Simulation summary

compound; symmetry; case; theory; remark; result
ZnInGaO4; R3m; B on In's site; DD-RSH-CAM; this charge state isn't settled; "distance between B and its nearest neighbor O in the +4 charge state 1.44 Å; distance of the B atom from the lattice site, charge +4 0.86 Å; distance between B and its nearest neighbor O in the +3 charge state 1.49 Å; distance of the B atom from the lattice site, charge +3 0.74 Å"
h-BN; P6_3/mmc; complex of a nitrogen vacancy and the hydrogen interstitial, at the measured lattice, charge +1, spin 1/2, about Cs symmetry, nucleus: B with 3 N at 1.44 to 1.49 Å, 2.43 Å from the atom with the most spin, mean of 2 alike; HSE06; "this charge is never the stable one; in a test radical the isotropic part was over 25% off the all-electron value"; "A(¹¹B) principal value (smallest in magnitude) 5.55 MHz; ¹¹B principal hyperfine component A2 (intermediate in magnitude) 5.91 MHz; largest-magnitude principal value of A(¹¹B) 8.41 MHz; core-polarization contribution to the ¹¹B isotropic hyperfine coupling constant -0.62 MHz"
free-standing Hf0.5Zr0.5O2 slab (parent phase: polar orthorhombic Pca21, orientation: (011), cation layers: 4); -; polar axis c, Hf and Zr in alternate planes, 1×2 cell, with 1 × (O²⁻ added on the positive face and O²⁻ taken off on the negative face) per 75 Å² cell, faces named by its polarization as cut; one-shot HSE06 on r²SCAN+rVV10 orbitals and geometries; "not checked against measurements; the film left that phase as it relaxed, and what it became depends on the search"; "surface excess energy per unit area relative to the parent crystal, averaged over both sides 1.350 J/m²; energy measured from that of the bulk P21/c monoclinic structure 855.8 meV per cation; formation energy per surface charge pair, referenced to the bare film (negative values are favorable) -2.764 eV"
diamond cubic Si; Fd-3m; substitutional silver; HSE06; -; "distance between Ag and its nearest neighbor Si in the +1 charge state 2.42 Å; distance of the Ag atom from the lattice site, charge +1 0.19 Å; distance between Ag and its nearest neighbor Si in the 0 charge state 2.40 Å; distance of the Ag atom from the lattice site, charge 0 0.13 Å; distance between Ag and its nearest neighbor Si in the -1 charge state 2.38 Å; distance of the Ag atom from the lattice site, charge -1 0.08 Å"